First-principles data

trigonal CuGaS₂ [P3m1], (0001)-plane biaxial strain: -3%, cell clamped out of plane by PBEsol → ΔE vs. the undeformed cell 22.70 meV per atom
rhombohedral MgSnAs₂ [R3m], uniaxial ε_[0001] = -4.5%, ε_⊥ = 0 by MACE-MPA-0 (machine-learned potential) → ΔE vs. the undeformed cell 10.85 meV per atom, uniaxial tensile stress (negative in compression) -2.795 GPa
monoclinic ordered Zr₀.₅Ti₀.₅I₄ [C2], (100)-plane biaxial strain: -1.5%, cell clamped out of plane by SevenNet-l3i5+D3(BJ) (machine-learned potential) → ΔE vs. the undeformed cell 1.995 meV per atom, avg. in-plane stress (+ = tension) -0.600 GPa
rhombohedral ordered In₀.₂₅Ga₀.₂₅Sc₀.₅N [R3m], under biaxial strain of -3% in the (0001) plane by CHGNet 0.3.0 (machine-learned potential) → ΔE vs. the undeformed cell 15.22 meV per atom, avg. in-plane stress (+ = tension) -5.688 GPa
rhombohedral CuNbO₃ [R3̄c], under biaxial strain of -2% in the (0001) plane by SevenNet-l3i5+D3(BJ) (machine-learned potential) → ΔE vs. the undeformed cell 8.306 meV per atom, avg. in-plane stress (+ = tension) -6.003 GPa
trigonal ordered Mg₀.₂₅Zn₀.₇₅O [P3m1], under biaxial strain of -1.2% in the (0001) plane by rigid-ion Morse (force field) → ΔE vs. the undeformed cell 1.874 meV per atom, avg. in-plane stress (+ = tension) -2.208 GPa
rhombohedral Zr₂Rh₄AlSb [R3̄m], under biaxial strain of -2% in the (0001) plane by MACE-MPA-0 (machine-learned potential) → ΔE vs. the undeformed cell 12.02 meV per atom, avg. in-plane stress (+ = tension) -5.781 GPa
monoclinic HfZr₂N₃ [P2₁/m], +1.5% strain applied along the [100] axis by PET-OMat-S (machine-learned potential) → ΔE vs. the undeformed cell 2.342 meV per atom, uniaxial tensile stress (negative in compression) 4.203 GPa
tetragonal ordered Hf₀.₄Zr₀.₆O₂ [I4/mmm], under biaxial strain of +1% in the (001) plane by MACE-MPA-0 (machine-learned potential) → ΔE vs. the undeformed cell 4.079 meV per atom, avg. in-plane stress (+ = tension) 5.728 GPa
trigonal ordered Mg₀.₅Zn₀.₅O [P3m1], (0001)-plane biaxial strain: +1%, cell clamped out of plane by rigid-ion Morse (force field) → ΔE vs. the undeformed cell 2.261 meV per atom, avg. in-plane stress (+ = tension) 2.998 GPa
BaAg5 [P6/mmm], +0.8% biaxial strain in the (0001) plane by PET-OMat-S (machine-learned potential) → ΔE vs. the undeformed cell 0.579 meV per atom, avg. in-plane stress (+ = tension) 0.484 GPa
rhombohedral Sr₄PtO₆ [R3̄c], -2% strain applied along the [11̄00] axis by SevenNet-0 (machine-learned potential) → ΔE vs. the undeformed cell 2.066 meV per atom, uniaxial tensile stress (negative in compression) -2.208 GPa
trigonal ordered Hg₀.₂₅Cd₀.₇₅S₀.₅Se₀.₅ [P3m1], under biaxial strain of +3% in the (0001) plane by SevenNet-l3i5+D3(BJ) (machine-learned potential) → ΔE vs. the undeformed cell 11.51 meV per atom, avg. in-plane stress (+ = tension) 2.232 GPa
FeB2 [Pnma], -2% biaxial strain in the (010) plane by PET-OMat-S+D3(BJ) (machine-learned potential) → ΔE vs. the undeformed cell 12.24 meV per atom, avg. in-plane stress (+ = tension) -14.46 GPa
trigonal ordered MoS₁.₅Se₀.₅ [P3m1], +3% strain applied along the [11̄00] axis by PBE+D3(BJ) → ΔE vs. the undeformed cell 9.728 meV per atom, uniaxial tensile stress (negative in compression) 5.690 GPa
monoclinic ordered WS₀.₅Se₁.₅ [P2/m], (001)-plane biaxial strain: +2%, cell clamped out of plane by optB88-vdW → ΔE vs. the undeformed cell 11.67 meV per atom, avg. in-plane stress (+ = tension) 4.333 GPa